Calculated properties

PBEsol gives YScGaN3 in Imm2 a CBM effective mass of 0.34 m0.
PBEsol predicts that Sc2In2GaN5 in R3m (+1% [0001] uniaxial strain) has a CBM effective mass of 0.35 m0.
PBEsol predicts that AgCrO2 in C2/m (-1% (100) biaxial strain) (remark: doubtful) has a CBM effective mass of 0.79 m0.
r2SCAN+rVV10 gives WMoTe4 in P-6m2 a CBM effective mass of 0.48 m0.
rev-vdW-DF2 gives ordered Sn0.5Ge0.5Se in Pmc2_1 (-0.75% (001) biaxial strain) (remark: doubtful) a CBM effective mass of 0.22 m0.
LDA predicts that LiScO2 in P6_3/mmc has a CBM effective mass of 0.58 m0.
GLLB-SC gives MgO in Fm-3m (-0.75% uniaxial strain along [110]) a CBM effective mass of 0.41 m0.
GLLB-SC predicts that a two-dimensional crystal of PbSnI6 has a CBM effective mass of 1.23 m0.